Simulation summary

Formula  Space group  Method  Formation energy [eV per atom]
PbThI6  P-31c  r²SCAN+rVV10  -1.15